DFT results

GeSi$_2$ (I-4m2, no. 119), biaxially strained by -1% in the (001) plane by r2SCAN meta-GGA -> volume 20.6 Å³ per atom